DFT results

r²SCAN run on Pb7S6Te [R-3m, #166], Bi_Pb defect (site 1 of 4), Bi doping level: 4.76% finished: a = 4.285 angstrom, average bond length at the dopant site (6 nearest neighbors) = 3.009 angstrom, ΔV_atom/V_atom = 0.007 %
r²SCAN run on AlCu4GaScTi [P4/mmm, #123] finished: a = 4.259 angstrom, cell length c = 6.125 angstrom
r2SCAN+D3(BJ) run on BeTe [R-3m], Bi substituting for Te, 1 in 26 finished: a = 3.931 angstrom, cell length c = 20.90 angstrom, average bond length at the dopant site (4 nearest neighbors) = 2.541 angstrom, ΔV_atom/V_atom = -0.239 %
r²SCAN run on BaPd2Al intermetallic [R-3m, #166] finished: a = 4.388 angstrom, cell length c = 17.11 angstrom